Simulation summary

- (11-20)-oriented rhombohedral aluminum vanadium oxide AlVO3 surface (space group R3c), on: anion: r2SCAN+U adsorption energy of atomic hydrogen on a surface anion -0.19 eV
- Rb2Tl2V2O7 (space group P-3m1), (01-11) surface, on: anion: r2SCAN+U adsorption energy of atomic hydrogen on a surface anion 0.16 eV
- (001)-oriented tavorite LiCr(PO4)F surface, on: anion: r2SCAN+U adsorption energy of atomic hydrogen on a surface anion -1.58 eV
- franklinite (ZnFe2O4), (100) face: r2SCAN+U adsorption energy of atomic hydrogen on a surface anion -1.06 eV
- Ca2CrWO6 (space group P21/c), (010) surface, on: anion: r2SCAN+U adsorption energy of atomic hydrogen on a surface anion 0.06 eV
- Bi6WO12 (space group R-3), (11-20) surface: r2SCAN meta-GGA adsorption energy of atomic hydrogen on a surface anion 0.65 eV
- (101)-oriented orthorhombic yttrium tungsten oxide Y2WO6 surface (space group P212121): r2SCAN meta-GGA adsorption energy of atomic hydrogen on a surface anion -0.03 eV
- (211)-oriented cubic samarium manganese oxide Sm2Mn2O7 surface (space group Fd-3m): r2SCAN meta-GGA adsorption energy of atomic hydrogen on a surface anion -2.51 eV